Computed values

crystal	space group	functional	D(EF) [per eV per atom]
cubic Hf3NiAl2N	Fd-3m, cubic	r2SCAN	0.23
Ca4Zr3TaN8	R-3m	r2SCAN	0.13
La2RhPdAs2O2	P-4m2	r2SCAN	0.40
YScCr2B8	Pmc21	r2SCAN	0.041
monoclinic VCr3Al	Cm, monoclinic	r2SCAN	0.63
Ca2Rh4Sn3	Cmce	r2SCAN	0.39
monoclinic Sr2Pt6GaGe	C2/m, monoclinic	r2SCAN	0.29
rhombohedral Ba3Mg2Ag7	R-3m, rhombohedral	r2SCAN	0.40